compound; space group; system; theory; remark; result
NiCu3Co; Cm, No. 8; -; EAM (force field); -; "Voigt–Reuss–Hill shear modulus 64.47 GPa; E_Hill 165.8 GPa; highest Γ-point phonon frequency of the simulation cell 267.0 cm-1; Poisson's ratio (Hill) 0.286; longitudinal wave speed c_L in a polycrystal 4.910 km/s; shear sound speed (polycrystalline) 2.689 km/s"
CuCa2O3; Immm, No. 71; -; optPBE-vdW; -; density of states N(E) averaged over approximately E_F ± 0.4 eV 0.132 states/eV per atom
(100)-oriented CaRb2Br4 surface; C2/m, No. 12; 12.2 Å film; r2SCAN+rVV10+SOC; doubtful: it includes the strain energy of another functional's geometry; surface energy 0.21 J/m^2
Y5N; R-3m, No. 166; -; PET-OMAD-S (machine-learned potential); -; volume per atom 25.4 Å^3/atom
MAX-phase GaTi2C; -; substitutional phosphorus impurity at the carbon site, 1 in 8; r²SCAN; -; substitutional energy 1.19 eV
AlIn5N5As; P1, No. 1; substitutional gallium impurity at the indium site (site 3 of 5), 1 in 10; SG4; -; density of states N(E) averaged over approximately E_F ± 0.4 eV 0.074 states/eV per atom
Zn20Fe2Zr; Fd-3m, No. 227; -; r²SCAN; -; bulk modulus K 115 GPa
Pt2Ge; P31m, No. 157; -; HISS; doubtful; density of states N(E) averaged over approximately E_F ± 0.4 eV 0.141 states/eV per atom
Sn2Fe; I4/mcm, No. 140; substitutional rhodium impurity at the tin site, 1 in 16; PBEsol; not the ground state; "density of states N(E) averaged over approximately E_F ± 0.4 eV 0.707 states/eV per atom; spin polarization around the Fermi energy -33.03 %; total spin moment m_s of the cell 11.59 μB; maximum local spin moment 1.603 μB"
(100)-oriented Ga5NAs4 surface; Imm2, No. 44; 3.8 Å film; BEEF-vdW; -; valence band maximum below the vacuum level 5.73 eV
V5TaC4; -; (100) slab, about 12 Å thick (on the ordered crystal's own axes); MS0; -; workfunction 4.36 eV
Ga4Ba; I4/mmm, No. 139; substitutional germanium impurity at the gallium site (4-fold site), 1 in 20; r²SCAN; -; "lattice parameter along the a axis 4.582 Å; unit-cell parameter c 10.68 Å; average of the 4 shortest interatomic distances from the doping site 2.679 Å; lattice volume change on a per-atom basis 0.137 %"
ZnHg3Se4; I-42m, No. 121; -; PET-OMat-S (machine-learned potential); -; bulk modulus K 45 GPa
Al7Ag5Sr; Imm2, No. 44; -; HSE06; -; formation energy -0.16 eV/atom
(100)-oriented Al2Cu2Ca surface; P4/nmm, No. 129; 8.3 Å film; LDA; doubtful; density of states N(E) averaged over approximately E_F ± 0.2 eV 0.544 states/eV per atom
(11-20)-oriented Cu2AgRu surface; P3m1, No. 156; 4.0 Å film; HSE06; doubtful; workfunction 4.23 eV
Bi2SnBa2; P4/mbm, No. 127; neutral vacant tin site, 30-atom cell; r²SCAN; -; density of states N(E) averaged over approximately E_F ± 0.4 eV 0.402 states/eV per atom
Sn7Ir3; Im-3m, No. 229; substitutional iron impurity at the iridium site, 1 in 12; HSEsol; -; density of states N(E) averaged over approximately E_F ± 0.4 eV 0.174 states/eV per atom
Ga2InTe3; Cm, No. 8; freestanding sheet, 1 layer; HSE06+D3(BJ); -; "theoretical minimum direct energy gap 2.120 eV; hole effective mass (harmonic mean over directions) 0.338 mₑ"
(100)-oriented Al2GaAuLa surface; Imm2, No. 44; 4.3 Å film; r2SCAN+SOC; -; surface energy 1.24 J/m^2
Ba4GaO; Pmn21; neutral Ba vacancy (13-fold site), 24-atom cell, from the pure elements; r2SCAN+D3(BJ); doubtful: a label or description may not fit the structure that was computed; defect formation energy 0.73 eV
Fe2CeP2; I4/mmm, No. 139; substitutional lanthanum impurity at the cerium site, 1 in 5; HSE06; -; density of states N(E) averaged over approximately E_F ± 0.4 eV 0.403 states/eV per atom
In2TeSe; P-3m1, No. 164; freestanding sheet, 2 layers; r2SCAN+rVV10; -; theoretical energy band gap 1.23 eV
Ta2HfGe2; P4/mbm, No. 127; -; r2SCAN+SOC; -; density of states N(E) averaged over approximately E_F ± 0.2 eV 0.222 states/eV per atom
Mo2Nb3HfN6; P3m1, No. 156; -; PBEsol; -; "lattice parameter along the a axis 2.958 Å; unit-cell parameter c 16.43 Å"
(010)-oriented InCuY4 surface; P2_1/m, No. 11; 7.0 Å film; r2SCAN+SOC; -; workfunction 2.64 eV
(100)-oriented Ga2IrRuLa surface; I-4m2, No. 119; 8.7 Å film; vdW-DF-cx; -; density of states N(E) averaged over approximately E_F ± 0.2 eV 0.744 states/eV per atom
(100)-oriented NbZrN surface; P4/nmm, No. 129; 4.9 Å film; r²SCAN; -; workfunction 3.18 eV
(001)-oriented NbBa2Li3N4 surface; C2/c, No. 15; 19.1 Å film; r²SCAN; -; E_vac − E_CBM 1.06 eV
Ta2Ti; I4/mmm, No. 139; -; BLYP; -; density of states N(E) averaged over approximately E_F ± 0.4 eV 1.626 states/eV per atom
(010)-oriented AgScTe2O8 surface; Cmmm, No. 65; 7.1 Å film; mBEEF; doubtful: it includes the strain energy of another functional's geometry; surface energy 0.21 J/m^2
Al2Ga5Sb7; I-4m2, No. 119; substitutional germanium impurity at the antimony site (site 4 of 4), 1 in 14; HSE06; doubtful: the run may have ended in a false, metastable or unconverged electronic or spin state; "theoretical widest DOS gap near the Fermi level E_F 0.904 eV; theoretical ε(lowest unoccupied) − ε(highest occupied) 0.000 eV"